Task: estimate the r2SCAN+rVV10 result for S4Te2Zr3 (P-3m1, #164).
Answer: incompressibility 32 GPa

Task: estimate the DFT (PBEsol) result for Al4As4GaSb (Imm2, #44).
Answer: incompressibility 67 GPa

Q: What does DFT (PBEsol) give for Co4CuZr (F-43m, #216)?
A: The incompressibility is 187 GPa.

Task: estimate the DFT (PBEsol) result for CaRb2Se4Th (P2/m, #10).
Answer: incompressibility 34 GPa